When a vacancy of O next to a vacancy of O in HfO2 [Pca21] (in its lowest form at each charge) is calculated with HSE (remark: the pair may not be bound; a doubtful electronic state; its two charges lie on unlike sites or axes; not checked against measurements), the (+4/+2) charge transition level above the VBM at -1.5% hydrostatic volume change is 3.686 eV, the (+4/+2) charge transition level above the VBM at +1.5% hydrostatic volume change is 3.702 eV, the (+4/+2) charge transition level above the VBM at +2% biaxial strain in the (001) plane is 3.656 eV, the defect level E(+4/+2) − Ev, uniaxially stressed along [100] to -1% strain is 3.707 eV and the defect level E(+4/+2) − Ev, uniaxially stressed along [100] to +1% strain is 3.680 eV.